Computed values

crystal; symmetry; system; theory; remark; work function [eV]
CoNiAs2; P-3m1; (11-20) surface, 7.2 Å film; vdW-DF-C09; -; 4.92
tetrataenite (NiFe); -; (101) surface plane, film 6.2 angstroms in thickness; r2SCAN+rVV10; -; 4.98
Ag1 Au1 (11-20); R-3m; film 7.3 angstroms in thickness; GGA-PBEsol; -; 4.67
elemental tin (0001); P63/mmc; 15.1 Å film with H-terminated surfaces; GGA-PBE; -; 4.64
Ag1 Al3 Cu2 (110); P2/m; film 4.8 angstroms in thickness; r²SCAN; doubtful; 4.49
gold; -; (110)-oriented film, about 13 Å thick, with silver in place of the outermost gold; GGA-PBE; -; 4.23
Ga3Al2As4Sb; Imm2; (010) surface, 6.2 Å film; GGA-PBE; doubtful; 4.78
S4 Sn1 Ta1; P2/m; 2D slab, thickness of 2 layers; r2SCAN+D3(BJ); -; 5.54
Ge1 In2 Te4; -; neutral tellurium vacancy (6-fold site) in a sheet, 28-atom supercell; r²SCAN; doubtful; 4.92
vanadium(III) oxide bromide; -; chlorine incorporated on the oxygen sublattice in a sheet, Cl doping level: 25%; GGA-PBEsol; doubtful; 4.87
Mo1 Si4 W1 (010); Cmmm; film 11.7 angstroms in thickness; GGA-PBEsol; -; 4.50
Pt1 Se1 Te1; P3m1; 2D slab, thickness of 3 layers; optB88-vdW; doubtful; 5.40
Co1 Ru1 Si2 (100); P21; film 9.2 angstroms in thickness; r²SCAN; doubtful; 4.45
Ge1 Ni2 Si1 (010); P21/m; film 6.7 angstroms in thickness; DFT-LDA; -; 4.71
titanium(IV) selenide; -; bismuth incorporated on the titanium sublattice in a sheet, Bi doping level: 8.33%; GGA-PBE; -; 5.33
Al1 Ga1 Mn1 Se4; R3m; 2D slab, thickness of 2 layers; vdW-DF-C09; doubtful; 3.63
WGeSi; I4mm; (110) surface, 6.9 Å film; GGA-PBEsol; -; 4.43
Ir1 Pt1; -; (010)-oriented film, about 8 Å thick, with silver in place of the outermost iridium; GGA-PBE; -; 4.86
Bi1 Pb1 (110); P4/mmm; film 10.0 angstroms in thickness; GGA-PBEsol; -; 3.65
zinc(II) oxide; -; (10-10)-oriented film, about 8 Å thick, with selenium in place of the outermost oxygen; GGA-PBEsol; -; 4.12
C2 Co1 N2 S2; C2/m; 2D slab, thickness of 3 layers; DFT-LDA; -; 5.00
O4 Ru1 Ta1 (100); Cmmm; film 9.6 angstroms in thickness; DFT-LDA; -; 4.84
TiMo2; Fmmm; (010) surface, 6.9 Å film; GGA-PBE; -; 4.65
SrAg2; Imma; (110) surface, 10.3 Å film; AM05; -; 2.65